Formula, Space group, Method, Result
CrSO4, C2/c, WC, maximum spin magnetic moment on a single atom 3.406 μB
SnPt2SeS2, C2/m, PBEsol, formation energy -0.4 eV/atom